Calculated properties

LuAuPF (R3m) / DFT (r2SCAN) / near-Fermi-level density of states (DOS, window half-width ≈ 0.2 eV): 0.258 states/eV per atom / average vF: 3.317 10⁵ m/s
CoNi3Ge4 (Pm), -3.6% biaxial (001) strain at constant perpendicular cell length / DFT-PBE / near-Fermi-level density of states (DOS, window half-width ≈ 0.2 eV): 0.291 states/eV per atom
KTiOTe (Pmm2) / DFT-PBE / near-Fermi-level density of states (DOS, window half-width ≈ 0.2 eV): 0.584 states/eV per atom / average vF: 1.867 10⁵ m/s / near-EF spin polarization: 81.49 % / highest spin magnetic moment among all atomic sites: 0.790 Bohr magnetons
PtAgCu3 (R3m) / DFT (LDA) / near-Fermi-level density of states (DOS, window half-width ≈ 0.2 eV): 0.316 states/eV per atom
NiAs-type PtSb (P63/mmc), +2% biaxial strain in the (0001) plane, other dimensions held / DFT (r2SCAN) / near-Fermi-level density of states (DOS, window half-width ≈ 0.2 eV): 0.451 states/eV per atom / average vF: 7.861 10⁵ m/s / elastic strain energy: 15.00 meV per atom / mean in-plane stress σ∥ (positive = tensile): 5.326 GPa
V3GeSe8, 2D form, +1.2% in-plane biaxial strain / DFT (LDA) (remark: doubtful) / near-Fermi-level density of states (DOS, window half-width ≈ 0.2 eV): 0.505 states/eV per atom
Fe3PtNi2 (P4/mmm) / DFT-PBEsol / near-Fermi-level density of states (DOS, window half-width ≈ 0.2 eV): 0.706 states/eV per atom / near-EF spin polarization: -51.20 % / highest spin magnetic moment among all atomic sites: 2.711 Bohr magnetons
delta′-dititanium nitride, +1.5% biaxial (001) strain at constant perpendicular cell length / AM05 / near-Fermi-level density of states (DOS, window half-width ≈ 0.2 eV): 0.444 states/eV per atom / elastic strain energy: 9.334 meV per atom / mean in-plane stress σ∥ (positive = tensile): 7.339 GPa
MoHfC2 (P-3m1) / DFT-PBE / near-Fermi-level density of states (DOS, window half-width ≈ 0.2 eV): 0.393 states/eV per atom / average vF: 3.326 10⁵ m/s
TaWC2 (P-3m1) / DFT-PBEsol / near-Fermi-level density of states (DOS, window half-width ≈ 0.2 eV): 0.458 states/eV per atom / average vF: 4.537 10⁵ m/s
Nb4Ga3Al (Pmmm) / DFT-PBEsol / near-Fermi-level density of states (DOS, window half-width ≈ 0.2 eV): 0.541 states/eV per atom
Fe3Co2Ni (Cmmm) / revPBE / near-Fermi-level density of states (DOS, window half-width ≈ 0.2 eV): 0.982 states/eV per atom / near-EF spin polarization: -72.18 % / highest spin magnetic moment among all atomic sites: 2.816 Bohr magnetons
GeSiCSn (Cm) / DFT (r2SCAN) / near-Fermi-level density of states (DOS, window half-width ≈ 0.2 eV): 0.261 states/eV per atom
Li6CuGa (P-6m2) / r2SCAN+D3(BJ) / near-Fermi-level density of states (DOS, window half-width ≈ 0.2 eV): 0.351 states/eV per atom
Ru2NiAl3 (Cmmm), +1.5% biaxial (001) strain at constant perpendicular cell length / DFT-PBE (remark: doubtful: the average over energy may be far from the value at the Fermi level itself, and can even change the other way) / near-Fermi-level density of states (DOS, window half-width ≈ 0.2 eV): 0.274 states/eV per atom
RuNi2Ge6 (P-3m1), on the lattice of RuNi2Si6 / DFT-PBEsol / near-Fermi-level density of states (DOS, window half-width ≈ 0.2 eV): 0.326 states/eV per atom
face-centered cubic copper / DFT (LDA) / near-Fermi-level density of states (DOS, window half-width ≈ 0.2 eV): 0.304 states/eV per atom / average vF: 10.85 10⁵ m/s
GeWSe4 (P2/m) / rev-vdW-DF2 / near-Fermi-level density of states (DOS, window half-width ≈ 0.2 eV): 0.395 states/eV per atom
CaF2-type cobalt disilicide, -1.5% (111) biaxial strain / DFT (r2SCAN) / near-Fermi-level density of states (DOS, window half-width ≈ 0.2 eV): 0.316 states/eV per atom / average vF: 7.942 10⁵ m/s / mean in-plane stress σ∥ (positive = tensile): -5.662 GPa
ZrNi4Ag (F-43m) / DFT-PBEsol / near-Fermi-level density of states (DOS, window half-width ≈ 0.2 eV): 0.649 states/eV per atom
Ag3Cu2NiPb2 (Amm2), keeping the Ag3Cu2NiSn2 lattice / DFT (LDA) / near-Fermi-level density of states (DOS, window half-width ≈ 0.2 eV): 0.373 states/eV per atom
Hf3Nb2N5 (R-3m), pressure: 3 GPa / DFT (LDA) / near-Fermi-level density of states (DOS, window half-width ≈ 0.2 eV): 0.314 states/eV per atom
WReS2Se2, 2D form / DFT-PBE / near-Fermi-level density of states (DOS, window half-width ≈ 0.2 eV): 0.485 states/eV per atom
B11 TiAg (P4/nmm), +1.5% (001) biaxial strain / DFT-PBEsol / near-Fermi-level density of states (DOS, window half-width ≈ 0.2 eV): 0.444 states/eV per atom